{"formula": "amorphous 3:1:1 indium-gallium-zinc oxide", "case": "O atom (bonded to 3 In and 1 Zn; 3.23 Å from the defect) at an O vacancy (charge +2; the missing O was bonded to 3 In; nearest metals In at 2.1 Å, In at 2.2 Å, In at 2.3 Å, In at 3.2 Å and In at 3.3 Å)", "xc": "r2SCAN meta-GGA", "remark": "such values missed their lab check; a learned potential made the glass", "nuclear quadrupole coupling constant C_Q of ¹⁷O [MHz]": -1.63, "EFG tensor asymmetry": 0.64}